Crystal & Symmetry & Case & Functional & Remark & Result \\
\hline
dissociation of adsorbed CH$_{3}$OH into adsorbed CH$_{3}$O and H on N(CH$_{3}$)$_{2}$-precovered Mo(110) (4.5 N(CH$_{3}$)$_{2}$ per nm²) & - & cell cross-section 1.12 nm^2 & RPBE//rev-vdW-DF2 & the layer rearranges into a higher form than its reference, and a lower one may exist; it binds differently on the clean surface & energy of the transition state less that on the clean surface, both relative to the gas 0.92 eV \\
titanium monosilicide & Pnma, #62 & vacancy-mediated migration of Ca, Si-site substitution plus Si vacancy, b < c < a cell convention, element-rich limits at the elemental phases or spontaneous vacancy onset, ignoring other compounds & optB86b-vdW on r2SCAN geometries & the same calculation in r2SCAN missed its lab check; diffusion in real samples may be far faster & activation energy of diffusion with equilibrium vacancies (Ti-rich) 2.38 eV; activation energy of diffusion with equilibrium vacancies (Si-rich) 3.93 eV \\
parallel bilayer of GaSe-type AlSe on PtSe$_{2}$ in AbC BccB stacking & - & stacking order: bottom → top, anions: uppercase, in-plane lattices: strained to match & rev-vdW-DF2 & not checked against measurements & valence band maximum relative to the vacuum above -5.553 eV; conduction band minimum relative to the vacuum above -4.374 eV \\
gas-phase reaction HfCp2Cl2 + cyclo[OSiH2OSiH2] → Hf(OSiH2OSiH2(cyclo[CHCHCHCHCH]))CpCl2 & - & second reactant: a molecular model of a siloxane ring of two Si; surface modeled: silica & ωB97M-V//ωB97X-D3(BJ) & not checked against measurements & activation enthalpy at 298 K (from separated reactants, singlet path) 58.1 kJ/mol \\
trimolybdenum silicide & Pm$\bar{3}$n, #223 & vacancy-mediated migration of Pt, Mo-site substitutional–vacancy pair, vacancy also on the Mo site & RPBE on r2SCAN geometries & not checked against measurements; an upper bound; activation energies built on it missed their lab check & migration barrier (along [010]) 2.81 eV; upper bound on the migration barrier (in all three dimensions) 3.01 eV; top of the highest hop in which the guest moves (above the lowest guest-vacancy pair) 1.63 eV \\
Cd-doped InAlP$_{2}$ (P-4m2, 1.4×10²¹ cm⁻³, 12.5% of In sites substituted) & - & ordered alloy, periodic dopants in charge state q = 0, undoped lattice parameters from r2SCAN, w/o SOC & r2SCAN & not checked against measurements & number of free holes per dopant 1 \\
bare SnO$_{2}$(110) in the rutile structure & - & ordered monolayer of the phosphonic acid C11H23O3P (R-PO(OH)2 → RPO3H* + H*, R = undec-10-enyl, H* on a surface anion), packing density 4.66 molecules/nm², 2 per supercell & BEEF-vdW on rev-vdW-DF2 geometries & this kind of calculation missed its lab check; sensitive to the slab's thickness; such changes were mostly too negative; not every molecule is bonded to the surface; protons moved, so the layer isn't quite the equation's product & change in work function on coating (the step in the vacuum level, with no band bending) -1.71 eV \\
a-InGaZnO$_{4}$ surface at a coverage of 6.9 OH/nm² & - & band of the O-H stretch of weakly hydrogen-bonded OH bonded to Ga (one mode per cell) at the reacting site before the step O-H* + SiMe3(NMe2) → O-SiMe3* + HNMe2, supercell cross-section 1.2 nm² & r2SCAN+rVV10 & such values missed their lab check in r2SCAN+rVV10; one small patch, and a learned potential made the glass; rough for a hydrogen-bonded group & anharmonic wavenumber (Morse estimate) 3491 cm-1 \\
the aqueous reaction H2O + In(NH2)2(NH3)(NHIn(NH2)2(NH3)) → In(OH)(NH2)2(NH3) + In(NH2)3(NH3) & - & undissociated molecules at 1 mol/L in pure water, no explicit solvent & LC-ωPBE-D3(BJ)/SMD//B3LYP-D4 & checked against only a few measurements & Gibbs energy of reaction at 25 °C -19.7 kJ/mol \\
a free-standing (001) film of 6 cation layers cut from monoclinic (P21/c) Hf0.5Zr0.5O2 & - & Hf and Zr in alternate planes, 2×1 cell, bare, doped with 1 N for O and 1 F for O per 53 Å² cell, dopants in the outermost cation layer at the face with the lower vacuum level before doping & r2SCAN+rVV10 & not checked against measurements & solution energy (taking up HF and NH3 and giving off H2O) 0.988 eV per N; change on doping in the vacuum-level step (face with the higher vacuum level before doping minus face with the lower vacuum level before doping) 0.13 eV \\
elemental silicon & - & complex of Sn on a lattice site and a Ni interstitial, spin-polarized, total moment 1 μB at charge state +1 and 0 μB at charge state 0 & HSE06 & the pair isn't bound at some charges; such barriers missed their lab check, and real ones can be far lower & Marcus capture barrier (electron capture at charge +1) 2.05 eV; Marcus capture barrier (hole capture at charge 0) 0.01 eV \\
ZrS2 & P-3m1 & 1T polytype, in shear on (0001) along [2-1-10], other stresses relaxed & r2SCAN+rVV10 & the indices depend on the axes' setting, which may be turned 180° about c from the usual one & true shear stress (at 9.6% shear strain) 0.50 GPa; true shear stress (at 10.5% shear strain) 0.49 GPa; true shear stress (at 14% shear strain) 0.35 GPa \\
an adlayer of CO on Al/Ru-terminated RuAl(110) & - & 1.01 nm² cell & rev-vdW-DF2 & a forced packing, past saturation & work function (13.8 per nm²) 6.30 eV; mean Bader charge per adsorbate (13.8 per nm²) -0.32 e; work function (15.8 per nm²) 6.28 eV; mean Bader charge per adsorbate (15.8 per nm²) -0.37 e \\
gas-phase reaction W(CO)5(NMe3) → W(CO)4(NMe3) + CO & - & - & ωB97M-V//PBE0-D3(BJ) & this method missed its lab check & Gibbs energy of reaction at 500 K and 1 bar 81 kJ/mol; Gibbs energy of reaction at 700 K and 1 bar 48 kJ/mol \\
indium on the aluminum site near the interface of a-Al$_{2}$O$_{3}$ on a-InGa$_{3}$Zn$_{2}$O$_{8}$ & - & 2.3 Å deep in the a-Al$_{2}$O$_{3}$ layer measured from interface 2, bonded to 4 O & HSE06 & one site in one model; a metastable level; this method missed its lab check; includes rebonding & vertical level above valence band of amorphous InGa3Zn2O8 (charge +1 to 0) 3.03 eV; relaxation energy after the vertical transition (charge +1 to 0) 1.92 eV; mass-weighted displacement ΔQ between the charge states (+1/0) 8.6 amu^½ Å \\
GaN (P63mc) with Zr on 6.25% of the Ga sites (2.7×10²¹ cm⁻³) & - & periodic array of neutral dopants, at the undoped r2SCAN lattice, no spin-orbit coupling & r2SCAN & not checked against measurements; dopant states pin the Fermi level, so the carrier count is an estimate & shift of the valence band edge on doping (aligned at the host's cores) -0.122 eV; spectral weight kept by the valence band edge 84 %; share of the valence band edge on Zr 0.3 %; spin splitting of the valence band edge (minority minus majority) 0.002 eV; shift of the conduction band edge on doping (aligned at the host's cores) -0.028 eV; spectral weight kept by the conduction band edge 95 % \\
amorphous In$_{2}$O$_{3}$ & - & O atom (bonded to 3 In at 2.03 to 2.17 Å), defect-free, melt-quenched sample 7 & LAK on r2SCAN geometries & such values missed their lab check; a learned potential made the glass; the sign means little, as η is near 1 & quadrupole coupling C_Q of ¹⁷O -2.97 MHz \\
amorphous Ga-Zn oxide (Ga:Zn = 1:2) & - & Ga atom (neighbours O at 1.83, 1.83 and 1.84 Å; nearest metal Zn at 2.91 Å; 1.91 Å from the defect) at an O vacancy (charge +1; the missing O was bonded to 3 Ga and 1 Zn; nearest metals Ga at 1.7 Å, Ga at 1.9 Å, Ga at 2.3 Å, Zn at 2.4 Å and Ga at 3.1 Å) & HSE06 on r2SCAN geometries & not checked against measurements; a learned potential made the glass; this method's Ga and In couplings were 30 to 70% too small in two measured radicals; the isotropic part lacks core polarization; this form is never the stable one in HSE06 & isotropic ⁶⁹Ga hyperfine coupling 398 MHz; principal ⁶⁹Ga hyperfine value (smallest in size) 357 MHz; principal ⁶⁹Ga hyperfine value (middle in size) 357 MHz; principal ⁶⁹Ga hyperfine value (largest in size) 481 MHz \\
a 6-layer stack of MoS2 in AbA BcB AbA CaC AbA BcB stacking & - & sites lettered from the bottom, anions in capitals & LDA & not checked against measurements & mean electrostatic potential at layer 2's atoms minus layer 1's (from the bottom) -66.6 mV; mean electrostatic potential at layer 3's atoms minus layer 2's (from the bottom) 79.8 mV; mean electrostatic potential at layer 4's atoms minus layer 3's (from the bottom) 80.8 mV; mean electrostatic potential at layer 5's atoms minus layer 4's (from the bottom) -80.9 mV; mean electrostatic potential at layer 6's atoms minus layer 5's (from the bottom) -96.6 mV \\
aqueous cleavage of the Si-N bond of Si(OSi(OH)3)(OH)2-NHSiH3 (a cluster model of nitride with silica on it) by HF with HCl & - & 3 extra explicit H2O, [preassociated etchant] = 1 M, associative mechanism & B3LYP-D4/C-PCM & this method missed its lab check; ωB97M-V's Si-N barriers are far below those from measured etch rates & Gibbs energy rise at 25 °C (between the two points that set ωB97M-V's barrier) 16.9 kJ/mol \\
initially clean Al(110) surface with F at a coverage of 6.7 × 10¹⁴ cm⁻² & - & recoil ejection of AlF from the surface, kick along the outward normal to the group AlF as a whole with ligands that it shared with its neighbours, which has 7 Al-Al and 1 F-Al bonds to the surface and whose Al lies 3.85 Å below the highest atom, 0.90 nm² cell at 0 K & r2SCAN molecular dynamics & not checked against measurements & outward kinetic energy left to the AlF once it has escaped (estimated after a recoil of 4.446 eV) 0.09 eV; outward kinetic energy left to the AlF once it has escaped (estimated after a recoil of 4.627 eV) 0.14 eV; outward kinetic energy left to the AlF once it has escaped (estimated after a recoil of 5.121 eV) 0.26 eV; outward kinetic energy left to the AlF once it has escaped (estimated after a recoil of 5.684 eV) 0.50 eV; outward kinetic energy left to the AlF once it has escaped (estimated after a recoil of 6.139 eV) 0.82 eV \\
amorphous 1:1:2 indium-gallium-zinc oxide & - & Zn atom (bonded to 5 O; to 4 O without the defect; 2.45 Å from the defect) at an O vacancy with one H 4.8 Å away (charge -1; as H on metal; the missing O was bonded to 1 In and 2 Zn; the metals nearest to the vacant site are In at 1.4 Å, Zn at 2.0 Å, Zn at 2.5 Å, Zn at 3.1 Å and Zn at 3.3 Å) & r2SCAN & such values missed their lab check; a learned potential made the glass; metals trap two of the electrons, and in HSE06 such forms are almost never as stable as charge +1 & quadrupole coupling C_Q of ⁶⁷Zn 31.7 MHz; field-gradient asymmetry η 0.20 \\
amorphous In-Ga-Zn oxide (In:Ga:Zn = 2:1:3) & - & O atom (bonded to 1 In, 1 Ga and 1 Zn; 3.70 Å from the defect) at interstitial H (charge -1; as a hydroxyl; nearest metals Zn at 2.5 Å, Zn at 2.6 Å, In at 2.8 Å, Ga at 3.0 Å and In at 3.2 Å) & r2SCAN & such values missed their lab check; a learned potential made the glass; it may ionize in a larger cell; metals trap two of the electrons, and in HSE06 such forms are almost never as stable as charge +1; includes a lasting rearrangement of the glass & quadrupole coupling C_Q of ¹⁷O 4.87 MHz; field-gradient asymmetry η 0.16 \\
a 6-atom Mn cluster on bare CoSi2(111), ending in a Si-Co-Si trilayer & - & lowest flat-lying form & r2SCAN+rVV10 & the flat form isn't level & shortest Mn-Mn distance within the cluster 2.64 Å; shortest distance to a surface Si atom 2.40 Å; net Bader charge on the cluster 2.76 e; net Hirshfeld spin moment on the cluster 6.9 μB; adhesion energy against the free cluster frozen in this shape (positive if bound) 18.08 eV \\
Al at the Cu(111)/β-Si$_{3}$N$_{4}$(0001) coincidence interface & - & one solute per 0.50 nm² of interface, lattice-matched at 9:1 surface cells with a 0° twist, mismatch strain of -0.3% and -0.3% taken up by Si$_{3}$N$_{4}$ & r2SCAN & this method missed its lab check; an idealized interface, with no sites tried inside the Si3N4; the fracture surfaces are metastable; may not be fully relaxed; the conductor would break within itself first; holds only for this coverage, as the guest rebuilds the face; includes a transfer of charge that parted faces wouldn't have & Rice-Wang change in the work of separation per solute atom (negative if embrittling) (solute on the Si3N4 fracture surface) -1.24 eV; change in the work of separation per area (solute on the Si3N4 fracture surface) -0.40 J/m² \\
an extra B atom in amorphous Ti35Al15N50 & - & in one cell, at the highest saddle of the easiest endless path, with nearby atoms N 1.37, Ti 2.00, Ti 2.06, Ti 2.18, Ti 2.40 Å away, without zero-point energy & r2SCAN & not checked against measurements; a most stable site has a host atom moved to another place, and a lower one may have been missed; for H in metallic glasses such barriers are mostly above the measured ones; a learned potential made the glass & activation energy of diffusion 2.86 eV \\
a-InGaO (In:Ga = 1:5) & - & O atom (bonded to 3 Ga; 3.27 Å from the defect) at interstitial H (charge +1; as a hydroxyl; nearest metals Ga at 2.5 Å, In at 2.6 Å, Ga at 2.6 Å, Ga at 2.7 Å and In at 2.8 Å) & r2SCAN & such values missed their lab check; a learned potential made the glass & quadrupole coupling C_Q of ¹⁷O 4.98 MHz; field-gradient asymmetry η 0.55 \\
(001)-oriented silicon(IV) oxide surface & P4$_{1}$2$_{1}$2, #92 & α-cristobalite structure, 20.7 Å slab, cut between atomic planes 0.79 Å apart, with O outermost on both sides, reconstructed in a cell of 4.97 × 9.94 Å, for the O atom 1.28 Å below the outermost atom & r2SCAN & may depend on the slab's thickness; the slab may have begun to change phase, so it may depend on the thickness & Bader charge -1.63 e; shortest O-Si distance 1.594 Å \\
initially bare monoclinic HfO2(-111), after adding 10.7 HF per nm² & - & one impact of a neutral 25 eV Ar atom, 0 K slab, normal-incidence trajectory whose line lies 1.26 Å from H 0.3 Å under the top and 1.79 Å from F 0.2 Å under the top, taken at the projectile's force maximum & r2SCAN molecular dynamics & the total energy wasn't well conserved; one trajectory, not a mean & kinetic energy of the projectile 9.26 eV \\
bare Ir(111) surface & - & loss peak (mostly the antisymmetric C-H stretch of CH3 bonded to C) in the infrared difference spectrum (after less before, reacting groups only, field normal to the surface, 20 cm-1 line width) of the step ZnEt* → Zn* + Et* (earlier: ZnEt2 dissociates at its bond to Et), supercell cross-section 1.0 nm² & r2SCAN+rVV10 & not checked against measurements; noisy force constants; the product may have lower forms & infrared intensity lost (per cell, as that of one line of the same height) 14 km/mol \\
the gas-phase dissociation W(O)Et4⁻ → WEt4 + O⁻ & - & - & ωB97M-V//ωB97X-D3(BJ) & not checked against measurements & dissociation energy at 0 K 6.79 eV \\
Sn in fcc Rh (at the Σ3 (111)[1$\bar{1}$0] coherent twin STGB) & - & Rh-site substitution, solute areal density 1.33 nm⁻² & PBEsol + Landauer transport & the same calculation in r2SCAN missed its lab check on pure metals' clean boundaries; the solute hardly binds there; the solute's site lies off the boundary plane; may not be converged & specific resistance added to the clean boundary's 0.0806 fΩ m²; specific resistance 0.159 fΩ m²; mean electron reflection probability 25.9 %; Landauer conductance per area 1.631 ×10¹⁵ S/m² \\